Computed values

crystal & space group & system & theory & ρ(300 K) [μΩ·cm] & experiment \\
\hline
CuHf$_4$Rh & No. 123 & on the lattice of Hf4RhAu & r2SCAN & 28.9 & - \\
CuNbPdRu & No. 47 & - & PBEsol & 14.0 & - \\
nickel monoboride & No. 141 & - & PBEsol & 31.0 & NiB (Cmcm): resistivity = 50 μΩ cm (298 K) \\
HfPd$_5$Zn & No. 123 & on the lattice of NbPd5Zn & PBEsol & 11.1 & - \\
InIr$_2$Y$_2$ & No. 71 & - & r2SCAN & 53.6 & - \\
Pd$_7$Sr & No. 225 & - & PBEsol & 19.7 & - \\
Ag$_5$AuCu$_2$ & No. 139 & - & PBEsol & 3.0 & - \\
Ta$_2$TiW$_3$ & No. 164 & - & r2SCAN & 18.8 & - \\